DFT results

At the PET-OMAD-S (machine-learned potential) level, a Ga dopant on a Ge site (site 4 of 4) in SnGe₂Te₃ [Cm] (1 of 12 replaced) shows a substitution energy of -0.23 eV.
At the LDA level, a CuGeSiP₃(010) slab [Cm] (5.6-Å-thick slab) shows a work function of 5.39 eV.
According to LDA, the (111) surface of K2NiF6 [Fm-3m] (14.0 Å film) has an ionization energy of 7.51 eV.
At the optB88-vdW level, a Te dopant on a Br site (next to 2 K, 3 Rb and 1 Tl) in TlKRb₂Br₄ [P2/m] (1 of 16 replaced) shows a net spin moment of the cell of 1 μB and a largest spin moment on one atom of 0.594 μB.
At the PBEsol level, a neutral Sr vacancy defect in Ni₂SrSi₂ [I4/mmm] (25-atom simulation cell, with respect to the elemental phases) shows a defect formation energy of 3.58 eV.
According to PBEsol, Au₂Cs₃I [P4/mmm] has a shear modulus (Hill average) of 8.23 GPa, a Young's modulus (Hill average) of 20.60 GPa, an elastic constant C11 of 24.49 GPa and an elastic constant C12 of 8.85 GPa.
According to LDA, an Al₃NiSc₃Si₂(101̄0) slab [P6̄2m] (17.0-Å-thick slab) has a calculated band gap of 0.00 eV.
At the PBEsol level, PtIr₃B₈ [Fmm2] shows a volume of 9.6 Å³/atom.
According to r2SCANh, Zn₂Cd₂S₃Se [Fmm2] has a calculated widest gap near the Fermi level of 2.309 eV and a calculated gap between filled and empty levels of 2.309 eV.
At the LDA level, CdSnAt4 [P21/m] shows an energy of formation of -0.57 eV/atom.
According to HSE12s, the (010) surface of Na6CdGe2 [C2/m] (7.8 Å film) has a density of states within about 0.2 eV of the Fermi level of 0.360 states/eV per atom.
At the HISS level, In₅Rh₆La [Cmmm] shows a density of states within about 0.4 eV of the Fermi level of 0.260 states/eV per atom.